DFT results

compound  symmetry  theory  remark  energy of mixing from Cs2PoBr6 and Cs2PoCl6 in the Fm-3m structure [meV/atom]
tetragonal Cs2PoBrCl5  #107  r2SCAN+rVV10  doubtful: it includes the strain energy of another functional's geometry  3.177